formula & symmetry & case & observed & theory & remark & result \\
\hline
InS (indium sulfide) & C2/m & - & InS (orthorhombic, Pnnm): band gap 1.9 eV & PBEsol+D3(BJ) & - & theoretical band gap 0.68 eV \\
Li3Ga2AlO6 & C2/m & (100) surface, 4.3 Å film & - & HSE06@PBE & - & electron affinity 2.26 eV \\
CdZrN2 (cadmium zirconium nitride) & R-3m & S_N defect, 1 in 14 & - & GGA-PBEsol & - & lattice constant a 3.332 Å; lattice constant c 16.49 Å; mean distance from the doped site to its 6 nearest neighbours 2.594 Å; change in volume per atom 4.144 % \\
intermetallic CoNiAl2 & Pmma & Co_Ni^{0} defect, 32-atom cell & - & GGA-PBEsol & - & mean outward shift of the defect site's first shell of neighbours -0.008 Å; largest shift of a host atom 0.018 Å \\
Ga3PAs2 & Imm2 & (010)-oriented surface, 17.8 Å film & - & PBE+D3 & - & electron affinity 3.99 eV \\
Cs2AgInClF5 & I4mm & - & - & r²SCAN & - & density 4.979 g/cm³; mean distance to the nearest neighbour 2.390 Å; lattice constant a 6.633 Å; lattice constant c 9.383 Å; mean distance from Cl to its 2 nearest neighbours 2.506 Å; mean distance from F to its 2 nearest neighbours 2.319 Å \\
Mg3ZnO4 & Pm-3m & - & - & GGA-PBEsol & - & theoretical band gap 2.19 eV \\
InBSb2 & P-4m2 & Sn substituting for In, 1 in 8 & - & GGA-PBEsol & - & density of states within about 0.4 eV of the Fermi level 0.213 states/eV per atom \\
PtNi5 & Cmmm & - & - & GGA-PBE & - & lattice constant a 3.617 Å; lattice constant b 10.79 Å; lattice constant c 3.618 Å; density 11.49 g/cm³; mean distance to the nearest neighbour 2.510 Å; shortest distance between two atoms 2.485 Å \\
cubic Ag2O & Pn-3m & - & a = 4.73 Å (cuprite type), density 7.143 g/cm³ (cubic, 289.8 K) & r²SCAN & - & lattice constant a 4.754 Å; density 7.164 g/cm³; mean distance to the nearest neighbour 2.058 Å; shortest distance between two atoms 2.058 Å \\
Mg2CdHgTe4 (magnesium cadmium mercury telluride) & Pm & v_Mg^{0} defect (site 2 of 2), 32-atom cell & - & LDA & doubtful: the moment doesn't fit the electron count, so bands are partly filled on this k-mesh & net spin moment of the cell 0.653 μB; largest spin moment on one atom 0.108 μB \\
TaW2Mo & C2/c & (001) surface, 4.5 Å film & - & GGA-PBEsol & - & theoretical band gap 0.00 eV \\
CoNi2Si6 (cobalt nickel silicide) & I4/mmm & - & - & GGA-PBEsol & - & density of states within about 0.2 eV of the Fermi level 0.167 states/eV per atom \\
ordered TaAs0.5P0.5 & Imm2 & (100)-oriented surface, 8.4 Å film & - & LDA & - & work function 4.97 eV \\
ordered Sn0.25Si0.25Ge0.5 & P3m1 & In_Si defect (site 3 of 3), 1 in 9 & - & HSEsol & doubtful & net spin moment of the cell 0.009 μB; largest spin moment on one atom 0.001 μB \\
Hf2CH & R-3m & (10-10)-oriented surface, 5.7 Å film & - & GGA-PBEsol & - & work function 3.92 eV \\
Ti4H5 (titanium hydride) & P-42m & v_Ti^{0} defect, 36-atom cell, H-rich & - & MACE-MPA-0 (machine-learned potential) & - & defect formation energy 1.62 eV \\
YGe2NbO8 & I-4 & In_Ge defect (site 1 of 2), 1 in 4 & - & GGA-PBE & doubtful: it includes the strain energy of another functional's geometry & substitution energy 1.28 eV \\
ordered W0.5Mo0.5S2 & - & free-standing 2D crystal & - & GGA-PBE & - & theoretical widest gap near the Fermi level 1.854 eV; theoretical gap between filled and empty levels 1.854 eV \\
CdSb (cadmium antimonide) & Pbca & (001)-oriented surface, 8.7 Å film & - & LDA & - & electron affinity 4.03 eV \\
ordered K1.5Na0.5Te & P-4m2 & - & - & LDA & - & volume 38.7 Å³ per atom \\
TiTaSiGe & Pmn21 & - & - & PET-OMat-S (machine-learned potential) & - & lowest optical phonon at the zone centre (negative if imaginary) 76.13 cm⁻¹ \\
In3AlAs3Sb & R3m & neutral Sb-on-As antisite (site 3 of 3), 32-atom cell & - & PBE+D4 & - & theoretical gap between filled and empty levels 0.000 eV \\
GaBNP & R3m & (11-20) surface, 8.0 Å film & - & PBE+D4 & - & ionization potential 5.17 eV \\
Ga5AlP6 (gallium aluminum phosphide) & Pm & - & - & PET-OMat-S (machine-learned potential) & - & volume 20.9 Å³ per atom \\
KMnO2 (potassium manganese oxide) & Pnma & v_K^{0} defect, 32-atom cell & - & GGA-PBEsol & - & mean outward shift of the defect site's first shell of neighbours 0.197 Å; largest shift of a host atom 1.442 Å \\
rock-salt PbSe & Fm-3m & (110) surface, 8.6 Å film & PbSe (Fm-3m): electron affinity 4.2 eV & GGA-PBEsol & - & electron affinity 3.65 eV \\
HfGeO4 & I41/a & neutral Ge vacancy, 24-atom cell, from the pure elements & - & GGA-PBEsol & doubtful: it includes the strain energy of another functional's geometry & defect formation energy 10.68 eV \\
Sc4InAl2GaN8 & P2/m & - & - & GGA-PBEsol & - & volume 10.5 Å³ per atom \\
AlIn2Ga9Se12 (aluminum indium gallium selenide) & P31m & - & - & LDA & doubtful: it includes the strain energy of another functional's geometry & energy of mixing from InGa3Se4 and AlGa3Se4 in the P3m1 structure -4.575 meV/atom \\
SrMn2As2 (strontium manganese arsenide) & P-3m1 & Mn_As^{0} defect, 30-atom cell, from the pure elements & - & GGA-PBEsol & not the ground state; doubtful & defect formation energy 3.25 eV \\
V2TaMoC4 (vanadium tantalum molybdenum carbide) & C2/m & Va_Mo^{0} defect, 32-atom cell & - & GGA-PBEsol & - & density of states within about 0.4 eV of the Fermi level 0.433 states/eV per atom \\